At the HSE06 hybrid DFT level, a neutral vacancy on the palladium sublattice (site 1 of 3) in calcium magnesium palladium antimonide (Ca2MgPd4Sb3) [P-4m2] (30-atom cell, μ_i = μ_i(pure element)) (remark: doubtful: it includes the strain energy of another functional's geometry) shows a defect formation enthalpy ΔH_f of 1.51 eV.
According to HSE06 hybrid DFT, a neutral Pd vacancy (12-fold site) in CaYPd5Si2 [P4/mmm] (36-atom cell, from the pure elements) (remark: doubtful: it includes the strain energy of another functional's geometry) has a defect formation enthalpy ΔH_f of 2.02 eV.
According to r2SCAN meta-GGA, a neutral vacancy on the gallium sublattice in Ag2GaGeTe4 [I-4] (32-atom cell, μ_i = μ_i(pure element)) has a defect formation enthalpy ΔH_f of 0.13 eV.
At the DFT (PBEsol) level, a neutral vacancy on the carbon sublattice (next to 1 Ge and 3 Si) in Ge5Si5C2 [P1] (24-atom cell, μ_i = μ_i(pure element)) (remark: doubtful: a label or description may not fit the structure that was computed) shows a defect formation enthalpy ΔH_f of -1.23 eV.
At the BEEF-vdW level, a neutral Np vacancy in NpOS [P4/nmm] (24-atom cell, from the pure elements) shows a defect formation enthalpy ΔH_f of 7.64 eV.
According to DFT (PBEsol), a neutral vacancy on the bismuth sublattice (site 1 of 4) in Ca-Ag-Bi compound Ca4Ag3Bi8 [P-4m2] (30-atom cell, μ_i = μ_i(pure element)) has a defect formation enthalpy ΔH_f of 0.64 eV.
According to HSE06 hybrid DFT, a neutral platinum antisite on the boron site in CaPt2B2C [I4/mmm] (30-atom cell, μ_i = μ_i(pure element)) (remark: doubtful: it includes the strain energy of another functional's geometry) has a defect formation enthalpy ΔH_f of 2.91 eV.
At the DFT (PBEsol) level, a neutral Sr vacancy in SrAuAl4Ge2 [R-3m] (32-atom cell, from the pure elements) shows a defect formation enthalpy ΔH_f of 3.33 eV.